SiH2Cl2 adsorbed on Si-terminated MnP-type RhSi(011) (axes b < a < c) precovered with 4.4 PF3 per nm², 1.58 nm² cell by rev-vdW-DF2 => adsorbate Cl–Si bond length 2.06 angstrom, longest intra-adsorbate Si-H bond length 1.49 angstrom
Si2Cl6 adsorbed on Si-terminated IrSi(011) (axes b < a < c) carrying 7.6 preadsorbed Cl per nm², 1.57 nm² cell by rev-vdW-DF2 => adsorbate Cl–Si bond length 2.05 angstrom, intra-adsorbate Si–Si bond length 2.34 angstrom